First-principles data

RuIr$_2$Zn (P4/mmm); r²SCAN; ħω_p: 6.30 eV; root-mean-square Fermi velocity: 5.79 ×10⁵ m/s; ρλ: 7.54 ×10⁻¹⁶ Ω m²; smallest principal plasma frequency: 5.41 eV; max. plasma freq.: 6.70 eV; resistivity scaling figure of merit ρλ for the best axis: 6.69 ×10⁻¹⁶ Ω m²
Zr$_2$NbPt (P4/mmm); r²SCAN; ħω_p: 5.41 eV; root-mean-square Fermi velocity: 4.97 ×10⁵ m/s; ρλ: 9.41 ×10⁻¹⁶ Ω m²; smallest principal plasma frequency: 4.86 eV; max. plasma freq.: 6.36 eV; resistivity scaling figure of merit ρλ for the best axis: 7.05 ×10⁻¹⁶ Ω m²
Rh$_3$PtSn (P$\bar{1}$); r²SCAN; ħω_p: 3.35 eV; root-mean-square Fermi velocity: 2.64 ×10⁵ m/s; ρλ: 12.7 ×10⁻¹⁶ Ω m²; smallest principal plasma frequency: 3.00 eV; max. plasma freq.: 3.67 eV; resistivity scaling figure of merit ρλ for the best axis: 11.2 ×10⁻¹⁶ Ω m²
Sc$_5$TiN$_6$ (C2/m); r²SCAN; ħω_p: 3.95 eV; root-mean-square Fermi velocity: 6.79 ×10⁵ m/s; ρλ: 21.7 ×10⁻¹⁶ Ω m²; smallest principal plasma frequency: 3.78 eV; max. plasma freq.: 4.20 eV; resistivity scaling figure of merit ρλ for the best axis: 19.4 ×10⁻¹⁶ Ω m²
La$_3$Mg$_5$ (Cmmm); r²SCAN; ħω_p: 2.50 eV; root-mean-square Fermi velocity: 2.95 ×10⁵ m/s; ρλ: 25.0 ×10⁻¹⁶ Ω m²; smallest principal plasma frequency: 2.05 eV; max. plasma freq.: 3.10 eV; resistivity scaling figure of merit ρλ for the best axis: 17.1 ×10⁻¹⁶ Ω m²
La$_6$PdGa$_3$ (Pnnm); r²SCAN; ħω_p: 1.76 eV; root-mean-square Fermi velocity: 2.04 ×10⁵ m/s; ρλ: 34.9 ×10⁻¹⁶ Ω m²; smallest principal plasma frequency: 1.58 eV; max. plasma freq.: 1.85 eV; resistivity scaling figure of merit ρλ for the best axis: 32.2 ×10⁻¹⁶ Ω m²
CoPtSe$_4$ (C2/m); r²SCAN+rVV10; ħω_p: 3.48 eV; root-mean-square Fermi velocity: 6.25 ×10⁵ m/s; ρλ: 26.7 ×10⁻¹⁶ Ω m²; smallest principal plasma frequency: 2.66 eV; max. plasma freq.: 4.02 eV; resistivity scaling figure of merit ρλ for the best axis: 19.9 ×10⁻¹⁶ Ω m²
Nb$_3$VSe$_6$ (P6$_3$22); r²SCAN; ħω_p: 0.66 eV; root-mean-square Fermi velocity: 2.42 ×10⁵ m/s; ρλ: 328 ×10⁻¹⁶ Ω m²; smallest principal plasma frequency: 0.60 eV; max. plasma freq.: 0.76 eV; resistivity scaling figure of merit ρλ for the best axis: 220 ×10⁻¹⁶ Ω m²
VW (P4/nmm); r²SCAN; ħω_p: 7.15 eV; root-mean-square Fermi velocity: 5.47 ×10⁵ m/s; ρλ: 6.09 ×10⁻¹⁶ Ω m²; smallest principal plasma frequency: 7.11 eV; max. plasma freq.: 7.23 eV; resistivity scaling figure of merit ρλ for the best axis: 6.02 ×10⁻¹⁶ Ω m²
Pt5GaAl2 (Pbam); r²SCAN; ħω_p: 3.78 eV; root-mean-square Fermi velocity: 5.03 ×10⁵ m/s; ρλ: 19.2 ×10⁻¹⁶ Ω m²; smallest principal plasma frequency: 3.37 eV; max. plasma freq.: 4.38 eV; resistivity scaling figure of merit ρλ for the best axis: 15.6 ×10⁻¹⁶ Ω m²
Ca$_3$Pt$_2$Ga$_4$ (C2/m); r²SCAN; ħω_p: 4.05 eV; root-mean-square Fermi velocity: 5.13 ×10⁵ m/s; ρλ: 17.0 ×10⁻¹⁶ Ω m²; smallest principal plasma frequency: 2.99 eV; max. plasma freq.: 5.14 eV; resistivity scaling figure of merit ρλ for the best axis: 11.2 ×10⁻¹⁶ Ω m²
Ca$_2$RhAg (P4/mmm); r²SCAN; ħω_p: 4.22 eV; root-mean-square Fermi velocity: 6.78 ×10⁵ m/s; ρλ: 19.9 ×10⁻¹⁶ Ω m²; smallest principal plasma frequency: 4.22 eV; max. plasma freq.: 4.23 eV; resistivity scaling figure of merit ρλ for the best axis: 19.0 ×10⁻¹⁶ Ω m²